Task: estimate the PBE0-D3(BJ) result for the gas-phase reaction InH2(NEt2) → InH2 + NEt2.
Answer: In-N distance to the leaving ligand in the reactant 2.026 Å, total Wiberg-Mayer bond order to the leaving ligand 1.01, relaxed force constant of the bond that breaks 282 N/m, Bader charge on the leaving ligand in the reactant -0.52 e and electronic dissociation energy to unrelaxed fragments 274 kJ/mol

Task: estimate the PBE0-D3(BJ) result for the gas-phase reaction InCl2(NC4H8) → InCl2 + NC4H8 (NC4H8: pyrrolidino).
Answer: In-N distance to the leaving ligand in the reactant 1.981 Å, total Wiberg-Mayer bond order to the leaving ligand 0.94, relaxed force constant of the bond that breaks 279 N/m, Bader charge on the leaving ligand in the reactant -0.45 e and electronic dissociation energy to unrelaxed fragments 236 kJ/mol

Task: estimate the PBE0-D3(BJ) result for the gas-phase reaction InMe3(NH3) → InMe3 + NH3.
Answer: In-N distance to the leaving ligand in the reactant 2.433 Å, total Wiberg-Mayer bond order to the leaving ligand 0.32, relaxed force constant of the bond that breaks 53 N/m, Bader charge on the leaving ligand in the reactant 0.09 e and electronic dissociation energy to unrelaxed fragments 73 kJ/mol

Task: estimate the PBE0-D3(BJ) result for the gas-phase reaction InF3(py) → InF3 + pyridine (py: pyridine).
Answer: In-N distance to the leaving ligand in the reactant 2.232 Å, total Wiberg-Mayer bond order to the leaving ligand 0.41, relaxed force constant of the bond that breaks 124 N/m, Bader charge on the leaving ligand in the reactant 0.17 e and electronic dissociation energy to unrelaxed fragments 177 kJ/mol

Q: What does PBE0-D3(BJ) give for the gas-phase reaction InMe2(NSi2H6) → InMe2 + NSi2H6 (NSi2H6: disilylamido)?
A: The In-N distance to the leaving ligand in the reactant is 2.094 Å, the total Wiberg-Mayer bond order to the leaving ligand is 0.74, the relaxed force constant of the bond that breaks is 207 N/m, the Bader charge on the leaving ligand in the reactant is -0.64 e and the electronic dissociation energy to unrelaxed fragments is 379 kJ/mol.

Q: What does PBE0-D3(BJ) give for the gas-phase reaction InMe(NMe2)2 → InMe(NMe2) + NMe2?
A: The In-N distance to the leaving ligand in the reactant is 2.025 Å, the total Wiberg-Mayer bond order to the leaving ligand is 0.89, the relaxed force constant of the bond that breaks is 278 N/m, the Bader charge on the leaving ligand in the reactant is -0.55 e and the electronic dissociation energy to unrelaxed fragments is 243 kJ/mol.

Q: What does PBE0-D3(BJ) give for the gas-phase reaction In(NH2)(NMe2)2 → In(NMe2)2 + NH2?
A: The In-N distance to the leaving ligand in the reactant is 2.032 Å, the total Wiberg-Mayer bond order to the leaving ligand is 0.91, the relaxed force constant of the bond that breaks is 236 N/m, the Bader charge on the leaving ligand in the reactant is -0.53 e and the electronic dissociation energy to unrelaxed fragments is 307 kJ/mol.

Q: What does PBE0-D3(BJ) give for the gas-phase reaction InCl2(NHiPr) → InCl2 + NHiPr?
A: The In-N distance to the leaving ligand in the reactant is 2.005 Å, the total Wiberg-Mayer bond order to the leaving ligand is 0.95, the relaxed force constant of the bond that breaks is 252 N/m, the Bader charge on the leaving ligand in the reactant is -0.43 e and the electronic dissociation energy to unrelaxed fragments is 267 kJ/mol.